Calculated properties

Crystal  Space group  System  Method  Remark  Surface energy γ [J/m^2]
tetragonal lanthanum iridium sulfide La5IrS4  I4/m  (100) slab  DFT (r2SCAN)  -  0.81
orthorhombic Pb3SiO8  Immm  (011) slab  DFT (r2SCAN)  -  0.58
orthorhombic Sm-Pt-Ga compound SmPtGa  Pnma  (210) slab  DFT (r2SCAN)  -  1.20
La2Rh  Pnma  (011) surface  DFT (r2SCAN)  -  0.82
trigonal GaSrGeH  P3m1  (0001) slab  r2SCAN+rVV10  may be polar  0.83
Nb11W5  Pm-3m  (111) surface  DFT (r2SCAN)  -  2.90
V5C2  C2/m  (11-1) surface  DFT (r2SCAN)  -  3.03
cubic SrCl2  -  (211) slab  r2SCAN+rVV10  -  0.45
BaLaRh4  F-43m  (311) surface  DFT (r2SCAN)  -  1.26
monoclinic indium sulfide In6S7  P21/m  (10-2) slab  r2SCAN+rVV10  -  0.43
orthorhombic ordered MgSe0.8S0.2  Cmc21  (510) slab  DFT (r2SCAN)  -  0.52
orthorhombic Sr-Sn-Bi compound Sr2SnBi2  Cmc21  (010) slab  r2SCAN+rVV10  -  0.52
B2 LuMg  Pm-3m  (110) surface  DFT (r2SCAN)  -  1.12
orthorhombic RbYTe2O6  Pnma  (100) slab  DFT (r2SCAN)  -  0.42
hexagonal Laves phase Cr2Ta  -  (20-21) slab, ISPIN = 1  DFT (r2SCAN)  -  3.54
quaternary Heusler AlCoFeTi  -  (111) slab, ISPIN = 1  r2SCAN+rVV10  may be polar  3.71